Calculations on Cu_4/SiO2(101) (α-cristobalite, 4.9 Si-CH3 nm⁻²) (unreacted with the surface) with rev-vdW-DF2 (remark: the same calculation in r2SCAN+rVV10 missed its lab check; the flat form isn't level) yield an energy of the heaped or upright form less the flat-lying form of -0.22 eV.
Calculations on Rh_3 on TiN(111) whose next N layer is fully replaced by NH (unreacted with the surface) with RPBE (remark: the same calculation in r2SCAN+rVV10 missed its lab check; rests on an intact structure that is metastable against reacting with the surface; an idealized termination) yield an energy of the heaped or upright form less the flat-lying form of -0.86 eV.